Simulation summary

crystal  case  theory  remark  initial-state contribution to the Ga 1s binding energy shift from the average over Ga atoms in the defect-free film [eV]  initial-state Ga 1s core-level shift (CLS) from the same atom's binding energy in the pristine structure [eV]
low-density a-InGaZnO4 (ρ = 4.75 g/cm³)  Ga atom (bonded to 4 O; 3.23 Å from the defect) at an O vacancy holding two H (charge 0; as two H on metals; the missing O was bonded to 2 In, 1 Ga and 1 Zn; nearest metals In at 2.0 Å, Ga at 2.3 Å, In at 2.5 Å, Zn at 2.5 Å and Zn at 3.4 Å)  r2SCAN  not checked against measurements; a learned potential made the glass; with the core hole its sign may differ  -0.27  0.17